| compound | symmetry | system | theory | remark | result |
|---|---|---|---|---|---|
| intermetallic Rh3Cu6InSn2 | C2/m, No. 12 | +3% [010]/[100] shear strain | DFT (PBEsol) | - | DOS within ~0.4 eV of E_F 0.368 states/eV per atom; strain-induced change in total energy 2.892 meV atom⁻¹; τ_shear 2.203 GPa |
| D022 VNi3 | I4/mmm, No. 139 | - | HSE06 hybrid DFT | - | DOS within ~0.4 eV of E_F 0.408 states/eV per atom |
| Ti3Se2S4 | C2/m, No. 12 | - | DFT-LDA | - | DOS within ~0.4 eV of E_F 0.314 states/eV per atom; E_mix (ref. TiSe2 and TiS2, both P-3m1) 1.357 meV atom⁻¹; highest zone-center phonon frequency of the computed cell 378.2 cm⁻¹ |
| PbSi7C2Ge6 | Imm2 | +0.8% uniaxial strain along [001] | DFT-LDA | - | DOS within ~0.4 eV of E_F 0.217 states/eV per atom |
| Ta2Nb3WC6 (tantalum niobium tungsten carbide) | P3m1, No. 156 | - | v2-sregTM | - | DOS within ~0.4 eV of E_F 0.377 states/eV per atom |
| Y6Zn2Al3In | I4mm | - | SG4 | - | DOS within ~0.4 eV of E_F 0.567 states/eV per atom; E_mix (ref. Y3ZnAl2 and Y3ZnIn2, both P4/mmm) 5.362 meV atom⁻¹ |
| Pt6Si3Ge | C2/m | - | HISS | - | DOS within ~0.4 eV of E_F 0.261 states/eV per atom; E_mix (ref. Pt3Ge2 and Pt3Si2, both Cmcm) -1.962 meV atom⁻¹ |
| Ta10SiGe | C2/m, No. 12 | - | DFT-LDA | - | DOS within ~0.4 eV of E_F 0.821 states/eV per atom |
| intermetallic LaAg3Al2 | P6/mmm, No. 191 | - | r2SCAN-L | - | DOS within ~0.4 eV of E_F 0.577 states/eV per atom |
| Sn2Se2S | Pm, No. 6 | - | HSE06 hybrid DFT | - | DOS within ~0.4 eV of E_F 0.302 states/eV per atom |
| TiMo3S6Te2 | P3m1, No. 156 | at the lattice parameters of ZrMo3S6Te2 | r2SCAN+D3(BJ) | - | DOS within ~0.4 eV of E_F 0.228 states/eV per atom; DOS spin polarization near E_F 8.08 %; maximum spin magnetic moment on a single atom 0.082 μ_B |
| CoNiAs (cobalt nickel arsenide) | P4/nmm, No. 129 | - | WC | doubtful: the average over energy may be far from the value at the Fermi level itself, and can even change the other way | DOS within ~0.4 eV of E_F 0.609 states/eV per atom |